Calculated properties

Q: What does r²SCAN give for Al$_{7}$Ru$_{8}$IrO$_{32}$ (space group P$\bar{1}$)?
A: The E$_{f}$ is -1.86 eV per atom.